tetragonal Mn₈BC₃ in P422
functional: DFT (r2SCAN)
remark: doubtful: the cell and its end members may not have kept one structure
mixing energy relative to Mn₂B and Mn₂C in the I4/mcm structure: 124.8 meV per atom